Simulation summary

crystal, symmetry, case, functional, remark, result
Al2BiGa4N8Sc, Pm, -, rSCAN, doubtful, electron effective mass 0.65 electron masses
AgPSr, P63/mmc, "antimony-for-phosphorus substitution, substitution level 1/8", HSE03, -, theoretical widest gap near the Fermi level 0.638 eV; theoretical gap between filled and empty levels 0.638 eV
Hf4ZrSe10, C2/m, -, r2SCAN meta-GGA, doubtful, electron effective mass 0.49 electron masses
Ba2Ga2Pd, C2/m, "(001) facet, 10.6-Å-thick slab", DFT-LDA, -, work function 1.89 eV